Simulation summary

rev-vdW-DF2 gives Al2Te5 (#36) a volume of 32.4 Å³/atom.